Formula & Symmetry & System & Theory & Result \\
\hline
ZrNiSb & Pnma & compare: mixture & RPBE against the same mixture relaxed again & energy in RPBE above the mixture of its competing phases 29 meV per atom \\
tantalum monophosphide & I41md & (112) slab & DFT (r2SCAN) & surface energy 2.39 J/m² \\